Calculated properties

Formula, Symmetry, Theory, Result
chromium cobalt iridium carbide (Cr₄CoIr₃C₂), #8, DFT-PBEsol, density ρ 13.31 g cm⁻³; ⟨dNN⟩ 2.180 Å; unit cell dimension a 17.32 Å; b-axis length 2.699 Å; c-axis length 4.652 Å; cell angle beta (conventional cell) 95.15 °
La₂FeCo₃As₂N₂, #8, DFT-PBEsol, density ρ 8.174 g cm⁻³; ⟨dNN⟩ 2.072 Å; unit cell dimension a 10.84 Å; b-axis length 3.764 Å; c-axis length 6.852 Å; cell angle beta (conventional cell) 90.33 °
Gd₂Co₂BC₃, #1, DFT-PBEsol, density ρ 8.124 g cm⁻³; ⟨dNN⟩ 1.845 Å; unit cell dimension a 3.660 Å; b-axis length 3.736 Å; c-axis length 7.282 Å; mean nearest-neighbour distance of C 1.425 Å
Sc₄TeS₃Se, #2, DFT-r2SCAN, density ρ 4.115 g cm⁻³; ⟨dNN⟩ 2.624 Å; unit cell dimension a 6.582 Å; b-axis length 7.523 Å; c-axis length 8.626 Å; average nearest-neighbor distance around Te (CN = 4) 2.863 Å